Simulation summary

non-crystalline InGaZnO4 formed by cooling at 3 kelvin per picosecond, O atom (bonded to 1 In and 2 Ga at 1.83 to 2.16 Å) (the higher in coupling of 2 such), defect-free, quenched sample 1 by r²SCAN (remark: such values missed their lab check; a learned potential made the glass) => ¹⁷O NMR quadrupolar coupling parameter C_Q 4.34 MHz, quadrupolar asymmetry parameter η_Q 0.12
amorphous SiC:H dielectric whose H atomic fraction is 42% (represented by Si40C44H60), reaction Si-H + H2O → Si-OH + H2 of one molecule with one Si-H bond, at the bond with the lowest transition state found by r²SCAN+rVV10 (remark: barely checked against measurements; the glass is a bond-switching model; probably about 0.2 eV too low, to judge by coupled cluster on molecules) => activation barrier ΔE‡ referenced to the molecule's most stable precursor state at the bond 1.44 eV
adsorbate-free Mo(110), O atom (bonded to C, and to 2 Mo of the surface; one of 2 alike) of intact adsorbed CoCp(CO)2, coverage 0.89 per nm² by r²SCAN ΔSCF on r²SCAN+rVV10 geometries (remark: its lab check passed, but had no case like this) => O 1s binding energy (referenced to the Fermi level, calibrated to one measured line) 531.23 eV
θ-Al2Cu (#140), Zr_{Al} by GGA-PBEsol (remark: not checked against measurements) => trace of the relaxation volume tensor 5.8 Å^3, biaxial strain coefficient of the formation energy, (001) plane, tensile strain positive 35 meV/%, dE_f/dε (uniaxial stress ∥ [100], tensile ε > 0) 11 meV/%
Ge-Ge bond cleavage in GeHF2-GeH3 (a cluster model of germanium) by HF2⁻ in aqueous solution, 3 further explicit waters, etchant at 1 mol/L, associative path by PBE0-D3(BJ)/SMD//B3LYP-D4 (remark: this method missed its lab check; B3LYP-D4 and ωB97M-V disagree, so the saddle may be misplaced; ωB97M-V's barriers for Ge and SiGe are far above those from measured etch rates) => activation free energy at 25 °C (largest rise from the reactants or any earlier minimum) 137.9 kJ/mol, log₁₀(k_TST/s⁻¹) per bond (25 °C, [etchant] = 1 M) -11.4
polar orthorhombic HfO2 (space group 29) with cation-site Ca at 3.12% and compensating O vacancies on 1.56% of the O sublattice, clamped to the polar phase's (111) plane at -3% biaxial strain, in its own lowest orientation, one quasi-random Hf31CaO63 cell by HSE06 on r²SCAN+rVV10 geometries (remark: not checked against measurements) => total energy difference with respect to the Pca2_1 ferroelectric film -0.7 meV per formula unit
clean tungsten (110) surface, reaction Ru(tmm)(CO)3 → C7H5O3Ru* + H* (by C-H scission; Ru(tmm)(CO)3 = tricarbonyl(trimethylenemethane)ruthenium) at a full inhibitor layer of 3-hexyne (bound by hexyne → C6H9* + ½ H2; 3.4 per nm²), less one molecule per cell,, 1.48 nm² cell by r²SCAN+rVV10 => Bader net atomic charge of the reacting C at the saddle point -0.67 e, Bader net atomic charge of the reacting H at the saddle point -0.11 e
attack of HF2⁻, accompanied by NH4⁺, that cleaves the Si–O bond of Si(OSiH3)F2-OSiH3 (a molecular model of SiO2) in water, 3 further explicit waters, etchant at 1 mol/L, its parts already together, associative path by PBE0-D3(BJ)/SMD//B3LYP-D4 (remark: this method missed its lab check; the change with temperature is unreliable) => log10 of the Eyring rate constant per bond (s⁻¹) at 80 °C and 1 M preassociated etchant 4.9
wurtzite AlN (#186), B_{Al}-V_{Al} complex, charge 0, spin 3/2, about C1 symmetry, nucleus: Al with 4 N at 1.86 to 1.91 Å, 5.28 Å from the atom with the most spin by HSE => atomic spin population (Voronoi partitioning) -0.002 electrons, integrated s spin density inside the atomic PAW sphere -0.003 electrons, l = 1 component of the spin population in the atom's PAW sphere -0.004 electrons, d-projected spin magnetization within the atom's PAW sphere 0.004 electrons
gaseous TiCl3(SMe), name: trichloro(methanethiolato)titanium by ωB97M-V//ωB97X-D3(BJ) => titanium 3d content of the orbital containing the added electron in the relaxed negative ion 78 %, chlorine 3p content of the orbital containing the added electron in the relaxed negative ion 13 %, fraction of the relaxed anion's excess-electron orbital outside the occupied free-atom shells 8 %, r.m.s. radius of the attached electron's orbital in the geometry-optimised anion 1.3 Å
amorphous SiO2 surface bearing 4.1 OH groups per nm², reaction C2H5O* → C2H4 + OH* at a full inhibitor layer of ethanol (bound by EtOH + OH* → C2H5O* + H2O; 3.4 per nm²), 1.45 nm² cell by transition-state theory on ωB97M-V//r²SCAN+rVV10 (remark: r2SCAN+rVV10 missed its lab check on layers' densities and losses; one patch of a glass that a learned potential made; the slab has a lower form; with estimated vibrations) => log10 k_fwd (k_fwd in s⁻¹) at 250 °C -12.1
GaH⁻ + O dissociation channel of electron attachment to an isolated Ga(O)H molecule by r²SCAN-D4//ωB97X-D3(BJ) (remark: not checked against measurements) => thermochemical threshold E_th(0 K) 4.26 eV